DFT results

compound, space group, system, functional, remark, result
α-GaN, -, "Pt replacing Ga, defect conc. 1E20/cm3, q = -1, 2 unpaired e⁻, directional avg., excl. free-carrier scattering", PBEsol (partly with r²SCAN force constants) + T-matrix and Boltzmann transport, the same calculation in r2SCAN missed its lab check on dopants that give free carriers; leaves out scattering by the defect's spin or reorientation, lattice thermal conductivity at 300 K with defect scattering from the mass difference only 105 W/(m K)
4H-SiC, P63mc, "interstitial Zn, 4H polytype, neutral, averaged over directions", HSE06 (partly with r²SCAN force constants) + T-matrix and Boltzmann transport, "the same calculation in r2SCAN missed its lab check; rough, as it's largely extrapolated to long waves; from a small supercell, whose images affect the defect strongly", phononic thermal conductivity at 300 K with 1 × 10²¹ defects per cubic centimetre 58.9 W/(m K)